Simulation summary

Ra2CrWO6 in P-6m2
functional: r2SCAN+U+rVV10
ΔEf: -2.68 eV/atom

Ta2VNi3 in P63/mmc
functional: DFT (r2SCAN)
ΔEf: -0.27 eV/atom